Cu2Y3 in P63/m was studied in LDA (VWN), where its density of states within about 0.4 eV of the Fermi level equals 1.152 states/eV per atom.